Calculated properties

La6IrO12 in R-3
functional: Boltzmann equation in r2SCAN
remark: without scattering by spins
r2SCAN anisotropy ratio (max/min) of the lattice thermal conductivity κL at room temperature: 1.3
lowest directional κL at room temperature (r2SCAN): 3.71 W/(m·K)
directionally averaged lattice thermal conductivity κL at room temperature from the r2SCAN phonon BTE: 4.03 W/(m·K)